Simulation summary

Calculations on In2AlAs3 [No. 6] (uniaxial [100] strain of -2.4%) with PBEsol (remark: doubtful: the gap is so narrow that the bands may be inverted) yield a directionally averaged hole effective mass (harmonic mean) of 0.072 m₀.